{"compound": "CdY3C", "space_group": "Pm-3m, #221", "method": "r2SCAN+rVV10", "solar absorptivity of a planar surface [%]": 56, "localized surface plasmon resonance quality factor −ε_1/ε_2 at 633 nm": 0.00, "reflectivity R(λ = 633 nm) [%]": 37, "daylight transmittance at a film thickness of 10 nm [%]": 29, "reflectivity difference ΔR between polarisations at λ = 633 nm [points]": 0, "avg. imaginary dielectric constant from band-to-band transitions (800–2500 nm)": 15.6}
{"compound": "Ga2Y", "space_group": "P6/mmm, #191", "method": "r²SCAN", "solar absorptivity of a planar surface [%]": 50, "localized surface plasmon resonance quality factor −ε_1/ε_2 at 555 nm": 0.00, "reflectivity R(λ = 555 nm) [%]": 48, "daylight transmittance at a film thickness of 10 nm [%]": 26, "reflectivity difference ΔR between polarisations at λ = 555 nm [points]": 3}